Simulation summary

## O-deficient site (V_O) with 2 H added, close to the a-Al2O3/a-SiO2 interface, 1.2 Å from interface 1 on the amorphous Al2O3 side
HSE06 results
remark: one site in one model; the passivant doesn't stay bonded at the defect; this method missed its lab check
one third of the trace of the 27Al hyperfine tensor A, atom with the most spin, charge state +3: 534.8 MHz

## oxygen vacancy near the a-Al2O3/a-In3GaZn2O8 interface, 3-coordinated site (all Al) in amorphous Al2O3, 3.2 Å away from interface 2
HSE06 results
remark: one site in one model; this method missed its lab check
one third of the trace of the 27Al hyperfine tensor A, atom with the most spin, charge state +1: 759.1 MHz